Simulation summary

## a-InGaZnO<sub>4</sub> obtained at a quenching rate of 3 K ps⁻¹, O atom (of a hydroxyl; neighbours Ga at 1.97 Å (which has 4 O), In at 2.19 Å (6 O); H at 0.969 Å; 0.97 Å from the defect) at interstitial H (charge -1; as a hydroxyl; nearest metals Ga at 2.4 Å, Ga at 2.5 Å, Zn at 2.5 Å, Ga at 2.8 Å and In at 2.8 Å)
r2SCAN results
remark: not checked against measurements; a learned potential made the glass; the structure isn't a minimum in HSE06; metals trap two of the electrons, and in HSE06 such forms are almost never as stable as charge +1; includes a lasting rearrangement of the glass; without the cell's charged background, about 0.2 eV higher per unit of positive charge; with the core hole its sign may differ
initial-state contribution to the O 1s binding energy shift from the average over O atoms in the defect-free film: 0.22 eV
initial-state chemical shift of the O 1s XPS binding energy from the same atom's defect-free value: 0.70 eV